Calculated properties

PET-OMat-S (machine-learned potential) gives Cs4Au2SbAs (Amm2) a V/N of 41.4 A^3/atom.

GGA-PBEsol predicts that TaV2SiC4 (P3m1) (-1% biaxial strain parallel to (10-10)) (remark: without LO-TO splitting) has a maximum zone-center phonon frequency (no LO-TO splitting) of 752 cm-1.

rVV10 gives Sc2AsPS8 (P1) a bulk modulus K of 25 GPa.

PET-OMat-S (machine-learned potential) predicts that Ti6AuAs2 (P-62m) has a ΔHf of -0.59 eV/atom.

PBEsol+DMFT gives Nb3WS8 (R-3m) a computed E_gap of 0.00 eV.

PBEsol+DMFT gives Au4InPd7 (P-43m) a largest long-lived d-shell local moment in the paramagnetic state of 0.041 μB, a highest instantaneous on-site magnetic moment of the d electrons of 0.656 μB and a quasiparticle mass renormalization of 1.052.

r²SCAN predicts that TaPd2 (I4/mmm) has a mean density of states in a window of roughly ±0.2 eV centred on EF of 0.442 states/eV per atom and a ⟨vF⟩ of 4.527 10⁵ m/s.

LDA gives Mg4STe3 (Amm2) (remark: without LO-TO splitting) a maximum zone-center phonon frequency (no LO-TO splitting) of 311 cm-1.

HSE predicts that Al2AsBi (I-42d) has a computed smallest valence-to-conduction band gap at the same k-point of 1.348 eV.

r²SCAN predicts that Mg5ZnS2Te4 (P3m1) has a V/N of 29.0 A^3/atom.

WC gives Mg2NiSi (P63/mmc) a mean density of states in a window of roughly ±0.2 eV centred on EF of 0.346 states/eV per atom.

GGA-PBEsol gives CsNdS2 (P63/mmc) (under 1 GPa) a dilatation ΔV/V of -2.285 %.

r2SCAN+rVV10 gives Nb3Co2Cu (P-3m1) a mean density of states in a window of roughly ±0.2 eV centred on EF of 0.804 states/eV per atom.

MACE-MPA-0 (machine-learned potential) predicts that BaMgAu2Si2 (P-3m1) (remark: without LO-TO splitting) has a maximum zone-center phonon frequency (no LO-TO splitting) of 227 cm-1.

optB88-vdW predicts that Ga5N2As3 (R3m) has a ΔHf of -0.18 eV/atom.

SG4 predicts that BaPbSe2 (P63/mmc) (at the lattice parameters of BaCaSe2) has a computed E_gap of 1.13 eV.

Tersoff (force field) gives SiGe (P63mc) (+0.5% biaxial strain parallel to (10-10)) a lowest Γ-point phonon frequency excluding acoustic modes (imaginary reported as negative) of 86.84 cm-1.

PET-OMAD-S (machine-learned potential) predicts that HfAuCuIn (F-43m) (remark: without LO-TO splitting) has a maximum zone-center phonon frequency (no LO-TO splitting) of 143 cm-1.

optB88-vdW gives LaNiSb (P63/mmc) a V/N of 23.7 A^3/atom.

GGA-PBEsol gives La2Ir3Ge (R-3m) a ΔHf of -0.73 eV/atom.

r²SCAN gives Mg3Ni5PdSb3 (Imm2) an average distance between Ni and its 8 nearest neighbours of 2.671 Å.

HSE gives Rb3NbSeTe3 (R3m) (+2.4% biaxial strain in the (0001) plane, other dimensions held) a computed E_gap of 1.96 eV.

r2SCANh gives RbZnP (P63/mmc) a computed smallest valence-to-conduction band gap at the same k-point of 1.594 eV.

GGA-PBEsol predicts that YRhPdZn (F-43m) has a lowest Γ-point phonon frequency excluding acoustic modes (imaginary reported as negative) of 122.3 cm-1.

HSE predicts that PbTiF6 (Fm-3m) (at the lattice parameters of CaTiF6) has a computed E_gap of 4.46 eV.

PET-OMat-S (machine-learned potential) predicts that L12 PtPd3 (Pm-3m) (-2% biaxial strain in the (001) plane) has a lowest Γ-point phonon frequency excluding acoustic modes (imaginary reported as negative) of 121.7 cm-1.

GGA-PBEsol gives TiRh2In (Fm-3m) a lowest Γ-point phonon frequency excluding acoustic modes (imaginary reported as negative) of 141.7 cm-1.

GGA-PBEsol gives MgPd2Ga (Fm-3m) a c44 of 73.32 GPa and a Poisson's ratio (Hill) of 0.396.

PET-MAD-S 1.6 (machine-learned potential) predicts that Ag2CaSnCl6 (R3) has a bulk modulus K of 34 GPa.

r²SCAN gives YCuSe2 (C2/m) a ΔHf of -1.45 eV/atom.

r²SCAN predicts that Mg2SnO4 (Pbam) has a ΔHf of -2.47 eV/atom.

r²SCAN gives Pb4SiGe3 (R3m) a ΔHf of 0.31 eV/atom.